Computed values

- NbW2Al (Immm): GGA-PBEsol volume 15.8 Å³ per atom
- HgSn<sub>5</sub>Se<sub>6</sub> (C2/m): PET-OMat-S (machine-learned potential) volume 27.3 Å³ per atom